Simulation summary

Al₄CuInS₈ (R3m) (T/K = 600) was studied in r2SCAN, where its median mean free path (MFP) of heat-conducting phonons equals 40 nm, its median speed of heat-carrying phonons equals 3.3 km s⁻¹ and its median relaxation time τ of the heat carriers equals 8.9 ps.